DFT results

crystal; space group; theory; net moment [μB per atom]
monoclinic ScO₂; C2/m, #12; r2SCAN+rVV10; 0.00